Compound	Space group	Method	Remark	Electron effective mass [electron masses]
KScSeTe	R3m	GGA-PBEsol	-	0.59
trigonal K6OPo2	#164	r²SCAN	-	0.25
triclinic KSnS3	#2	WC	-	0.59
monoclinic Na2ZnSnSe3S	#8	r²SCAN	-	0.22
monoclinic Cs3KAu2As2	#6	r²SCAN	-	0.43
OsAsSb	Pmn21	r²SCAN	-	0.72
rhombohedral KSrSCl	#160	r²SCAN	-	0.40
SrSnTe2	R-3m	mBEEF	-	0.24
tetragonal Be2SSe	#122	DFT-LDA	doubtful	0.34
monoclinic Sr2PdTeO6	#12	TASK	-	2.43
orthorhombic ThSeF2	#59	DFT-LDA	-	2.60
rhombohedral Cd3HgSeTe3	#160	r²SCAN	-	0.05
rhombohedral LiSr2O6I	#148	r²SCAN+D4	-	0.71
orthorhombic Sc2S2Se	#71	TASK	-	0.58
monoclinic Fr2Na3Cl5	#12	GGA-PBEsol	-	0.36
triclinic Hf2Se4I3Br	#1	HSE06+D3(BJ)	-	0.63